DFT results

formula & space group & theory & volume [Å³ per atom] \\
\hline
Ge$_{3}$ZrO$_{8}$ & P$\bar{4}$m2, tetragonal & r2SCAN & 10.3 \\